First-principles data

With HSE06 ΔSCF on r2SCAN+rVV10 geometries, we obtain for an O atom (in O4Ru; bonded to Ru, and to Si of the surface) of reacted RuO4 (turned into CH3O4Ru (with CH3 from the slab, on Si)) on α-cristobalite SiO₂ (101) with a trimethylsiloxy grafting density of 2.4 nm⁻² and a surface OH density of 2.4 nm⁻² (coverage 0.61 × 10¹⁴ cm⁻²) (remark: its lab check passed, but had no case like this; one of several forms of this termination; other products may be lower) a BE(O 1s) relative to E_vac of the surface prior to adsorption (single-line experimental calibration) of 536.45 eV and an O 1s chemical shift referenced to the substrate's own O 1s line of -0.78 eV.